amorphous In-Ga-Zn oxide (In:Ga:Zn = 3:1:2), O atom (neighbours Zn at 2.02 Å (which has 4 O), Zn at 2.02 Å (4 O), In at 2.08 Å (5 O), In at 2.10 Å (5 O); 2.67 Å from the defect) at an O vacancy (charge +2; the missing O was bonded to 4 In; nearest metals In at 2.0 Å, In at 2.3 Å, In at 2.4 Å, In at 2.4 Å and Ga at 3.3 Å)
functional: r²SCAN
remark: not checked against measurements; a learned potential made the glass; includes a lasting rearrangement of the glass; without the cell's charged background, about 0.2 eV higher per unit of positive charge; with the core hole its sign may differ
initial-state O 1s binding-energy shift (relative to its element's mean in the defect-free film): 0.98 eV
initial-state O 1s binding-energy shift (relative to the same atom without the defect): 0.65 eV

NiAl in Pm-3m, Ti-Ti pair (Ti on Al's site), CsCl type structure, 108-site supercell, 4.99 Å apart, on lattice sites 4.96 Å apart, sharing 1 host neighbour
functional: r²SCAN
remark: not checked against measurements
binding energy (positive if they attract): -0.072 eV